Computed values

At the r2SCAN+rVV10 level, yttrium scandium selenide (YScSe3) (C2, #5) shows an elastic constant (C11) of 100 GPa, an elastic constant (C12) of 23.7 GPa, an elastic constant (C13) of 30.8 GPa, an elastic constant (C22) of 102 GPa, an elastic constant (C23) of 28.8 GPa and an elastic constant (C33) of 87.5 GPa.
At the HSE06 level, sodium lithium iodide (NaLi4I5) (I4/mmm, #139) shows a computed band gap of 5.15 eV.